compound; symmetry; functional; remark; formation energy [eV per atom]; experiment
Ta2Se; C2/m; MACE-MPA-0 (machine-learned potential); -; -0.44; -
AgAu3In; C2/c; DFT-LDA; doubtful: it includes the strain energy of another functional's geometry; -0.12; -
NdCo2Cd; Pmma; r2SCAN meta-GGA; doubtful; -0.18; -
VCrCo6; P-6m2; r²SCAN-L; doubtful: it includes the strain energy of another functional's geometry; 0.00; -
TaNb2Mo4; R3m; r2SCAN meta-GGA; -; 0.30; -
SrBiSbB2O7; R3; HSE06 hybrid DFT; -; -2.12; -
V5Pd; P4/mmm; PET-OMAD-S (machine-learned potential); -; -0.10; -
HfZrNb2Ga2; P4/mmm; DFT-LDA; doubtful: it includes the strain energy of another functional's geometry; -0.43; -
Rb2TeCl4Br2; I4/mmm; r2SCAN meta-GGA; -; -1.42; -
Sc4RuPd2Zn; R-3m; r²SCAN+rVV10; -; -0.74; -
TaFeGa5; P4/mmm; DFT (PBEsol); -; -0.16; -
AgCa2GaTe4; I-42m; r2SCAN meta-GGA; doubtful: it includes the strain energy of another functional's geometry; -0.92; -
ScNi6Bi; P4/mmm; SevenNet-l3i5 (machine-learned potential); -; -0.12; -
BaLa3Te4; Cmmm; DFT (PBEsol); -; -1.62; -
CSe2; Pa-3; HSE06 hybrid DFT; doubtful: it includes the strain energy of another functional's geometry; 0.72; -
Cd3PCl3; Pm; vdW-DF3-opt2; -; -0.78; -
GeSn8C3; P3m1; DFT (PBEsol); -; 0.55; -
Mn2Mo3Pt2Ni3; P4/mmm; AM05; doubtful: it includes the strain energy of another functional's geometry; -0.08; -
In3Al2Sb3P2; C2/m; r2SCAN meta-GGA; doubtful: it includes the strain energy of another functional's geometry; -0.07; -
ZnSiCl6; R-3; HSE06 hybrid DFT; -; -0.98; -
RePt3S8; C2/m; r²SCAN+rVV10; -; -0.43; -
Ge2Cd2STe3; P4/mmm; DFT-LDA; doubtful: it includes the strain energy of another functional's geometry; -0.19; -
YMn2O6; P-31m; RPA@r²SCAN; -; -2.29; -
Cu2In2SiGeSe8; C2; DFT (PBEsol); -; -0.37; -
B1 MgS; -; vdW-DF3-opt2; -; -1.63; formation enthalpy = -346 kJ/mol, or -1.793 eV/atom (298.15 K)
NiCo2TiO6; R3; r²SCAN-L; doubtful: it includes the strain energy of another functional's geometry; -1.79; -
Mn3Fe6Ni4Pt2; P-1; DFT (PBEsol); doubtful; -0.01; -
ordered In2S0.5Te2.5; C2/m; DFT (PBEsol); -; -0.24; -
YbH4As2; I4_1/amd; MACE-MPA-0 (machine-learned potential); -; -0.24; -
ZrCd3; Pm-3m; r2SCAN meta-GGA; -; -0.13; -
VMnFeGa; F-43m; MS-B86bl; doubtful: it includes the strain energy of another functional's geometry; -0.28; -
ordered Ta0.75Nb0.25; Cmcm; MS-B86bl; doubtful: it includes the strain energy of another functional's geometry; 0.00; -